First-principles data

Sc₂GaAl₂N₅ [R3m] (same cell size and shape as Sc₂InAl₂N₅) was studied in GGA-PBEsol (remark: without LO-TO splitting), where its highest zone-center phonon frequency equals 679 cm⁻¹. Within r2SCAN meta-GGA, HfTi₂Ag₃ [P4/mmm] is found to have a lowest optical phonon at the zone centre (negative if imaginary) of 62.53 cm⁻¹.